First-principles data

I4/mcm Ta<sub>2</sub>B(001)/Pm-3m PaIr<sub>3</sub>(100) junction; r2SCAN+rVV10; work of separation (WoS) 6.65 J/m²; minimum interfacial distance 2.57 angstrom; contact potential difference V<sub>CPD</sub> -0.133 eV
P6<sub>3</sub>mc CdS(10-10)/I4/mmm La<sub>2</sub>O<sub>2</sub>Te(101) junction, lattice match 2; r2SCAN+rVV10; work of separation (WoS) 0.693 J/m²; minimum interfacial distance 2.31 angstrom; interfacial dipole shift 2.36 eV
Pnma Sr2Ge(001) on P21/c TaON(100); r2SCAN+rVV10; work of separation (WoS) 1.22 J/m²; minimum interfacial distance 2.36 angstrom; interfacial dipole shift -2.73 eV
P63/mmc Mg(0001) on Fm-3m TbTe(100); r2SCAN+rVV10; work of separation (WoS) 0.677 J/m²; minimum interfacial distance 3.01 angstrom; contact potential difference V<sub>CPD</sub> 0.556 eV
P2<sub>1</sub>/m NbSe<sub>3</sub>(001)/Pnma TiSi(210) junction; r2SCAN+rVV10; work of separation (WoS) 1.04 J/m²; minimum interfacial distance 2.42 angstrom; contact potential difference V<sub>CPD</sub> 0.702 eV
Co(0001)/thortveitite-structured Y<sub>2</sub>Si<sub>2</sub>O<sub>7</sub>(110); r2SCAN+rVV10 (remark: this method failed a lab check: a work of adhesion's change between two substrates); interfacial cleavage energy 1.10 J/m²; W<sub>ad</sub> (capped at 2γ_metal) 1.10 J/m²; wetting angle θ 125 degrees
Ibam Ba<sub>2</sub>ZnSb<sub>2</sub>(110)/R-3m RbTbSe<sub>2</sub>(10-14) junction, lattice match 2; r2SCAN+rVV10; work of separation (WoS) 0.377 J/m²; minimum interfacial distance 3.27 angstrom; interfacial dipole shift -0.189 eV
R-3c Al<sub>2</sub>O<sub>3</sub>(0001)/R-3m CaGa<sub>2</sub>As<sub>2</sub>(10-14) junction; r2SCAN+rVV10; work of separation (WoS) 1.41 J/m²; minimum interfacial distance 2.29 angstrom; interfacial dipole shift -1.27 eV
P2<sub>1</sub>/m Zn<sub>3</sub>Mo<sub>2</sub>O<sub>9</sub>(001)/Pnma YF<sub>3</sub>(101) junction; r2SCAN+rVV10; work of separation (WoS) 0.844 J/m²; minimum interfacial distance 2.01 angstrom; interfacial dipole shift 0.762 eV
Fm-3m YB<sub>12</sub>(110)/Pm-3m PrHg(110) junction; r2SCAN+rVV10; work of separation (WoS) 3.17 J/m²; minimum interfacial distance 2.65 angstrom; contact potential difference V<sub>CPD</sub> 1.86 eV
Fm-3m Pt(100)/Fm-3m SrO(100) junction; r2SCAN+rVV10 (remark: this method failed a lab check: work of separation); work of separation (WoS) 1.29 J/m²
F-43m ZnTe(110)/Pnma Ca<sub>2</sub>Si(100) junction, lattice match 2; r2SCAN+rVV10; work of separation (WoS) 1.34 J/m²; minimum interfacial distance 2.30 angstrom; interfacial dipole shift 2.31 eV
P6<sub>3</sub>/mmc Pt<sub>2</sub>Si<sub>3</sub>(0001)/P-62m Pd<sub>2</sub>Si(10-10) junction, lattice match 2; r2SCAN+rVV10; work of separation (WoS) 2.76 J/m²; minimum interfacial distance 2.36 angstrom; contact potential difference V<sub>CPD</sub> -0.410 eV
Pa-3 MgSe<sub>2</sub>(100)/P6<sub>3</sub>mc CdSe(10-10) junction; r2SCAN+rVV10; work of separation (WoS) 0.385 J/m²; minimum interfacial distance 2.80 angstrom; interfacial dipole shift -0.128 eV
P6<sub>3</sub>/mmc Cr<sub>2</sub>AlC(0001)/I4/mcm Zr<sub>2</sub>Si(101) junction; r2SCAN+rVV10; work of separation (WoS) 4.05 J/m²; minimum interfacial distance 2.32 angstrom; contact potential difference V<sub>CPD</sub> 1.44 eV
TaTcTe<sub>4</sub> in bilayer form; r2SCAN+rVV10 (remark: this method failed a lab check: work of separation); reversible work of separation per unit interface area 0.353 J/m²
P3<sub>1</sub>21 BeF<sub>2</sub>(10-10)/I-42d CuInS<sub>2</sub>(101) junction; r2SCAN+rVV10; work of separation (WoS) 0.747 J/m²; minimum interfacial distance 2.07 angstrom; interfacial dipole shift 1.04 eV
Fd-3m NdMg<sub>2</sub>(100)/Pnnm OsP<sub>2</sub>(101) junction; r2SCAN+rVV10 (remark: this method failed a lab check: work of separation); work of separation (WoS) 3.16 J/m²
F-43m ZnSe(110)/F-43m AlAs(110) junction; r2SCAN+rVV10; work of separation (WoS) 1.53 J/m²; minimum interfacial distance 2.40 angstrom; interfacial dipole shift -0.109 eV
V(110)/HfO<sub>2</sub>(210) (polar orthorhombic hafnia type); r2SCAN+rVV10 (remark: this method failed a lab check: a work of adhesion's change between two substrates); interfacial cleavage energy 2.16 J/m²; W<sub>ad</sub> (capped at 2γ_metal) 2.16 J/m²; wetting angle θ 105 degrees
R-3m LaCuO<sub>2</sub>(11-20)/Cmcm TlI(001) junction, lattice match 2; r2SCAN+rVV10; work of separation (WoS) 0.646 J/m²; minimum interfacial distance 2.49 angstrom; interfacial dipole shift -1.09 eV
Fm-3m Cu(100)/Pm-3m Mg<sub>3</sub>NF<sub>3</sub>(100) junction, lattice match 2; r2SCAN+rVV10 (remark: this method failed a lab check: work of separation); work of separation (WoS) 1.13 J/m²
R-3 CaSnO<sub>3</sub>(0001)/R-3c LaAlO<sub>3</sub>(0001) junction; r2SCAN+rVV10; work of separation (WoS) 1.41 J/m²; minimum interfacial distance 2.19 angstrom; interfacial dipole shift -2.28 eV
Fm-3m Pt(111)/R-3m RbDyS<sub>2</sub>(0001) junction, lattice match 2; r2SCAN+rVV10 (remark: this method failed a lab check: work of separation); work of separation (WoS) 0.534 J/m²
Fm-3m LaSb(100)/Im-3m W(110) junction; r2SCAN+rVV10; work of separation (WoS) 2.31 J/m²; minimum interfacial distance 2.69 angstrom; contact potential difference V<sub>CPD</sub> -1.18 eV
I4/mmm TiGa3(001) on P-4m2 CdZnTe2(100) [zincblende (110)]; r2SCAN+rVV10 (remark: this method failed a lab check: work of separation); work of separation (WoS) 1.11 J/m²
Cmcm BaZnOS(010)/F-43m GaAs(100) junction; r2SCAN+rVV10; work of separation (WoS) 0.531 J/m²; minimum interfacial distance 2.65 angstrom; interfacial dipole shift -0.489 eV
Cmcm ScGe<sub>2</sub>(010)/R3m GeTe(11-20) junction; r2SCAN+rVV10 (remark: this method failed a lab check: work of separation); work of separation (WoS) 1.22 J/m²
P6<sub>3</sub>/mmc AuSn(10-11)/Im-3m Mo(100) junction; r2SCAN+rVV10; work of separation (WoS) 3.82 J/m²; minimum interfacial distance 2.79 angstrom; contact potential difference V<sub>CPD</sub> 0.509 eV
I4/mmm CaO2(001) on Pc Ag2ZnSiS4(010); r2SCAN+rVV10; work of separation (WoS) 0.347 J/m²; minimum interfacial distance 2.90 angstrom; interfacial dipole shift -0.254 eV
Immm Li<sub>2</sub>PdO<sub>2</sub>(011)/4H SiC(10-10) junction; r2SCAN+rVV10; work of separation (WoS) 1.88 J/m²; minimum interfacial distance 1.72 angstrom; interfacial dipole shift -2.55 eV
Fm-3m Xe(110) on Pnma Ca2Ge(011); r2SCAN+rVV10; work of separation (WoS) 0.134 J/m²; minimum interfacial distance 3.47 angstrom; interfacial dipole shift -0.528 eV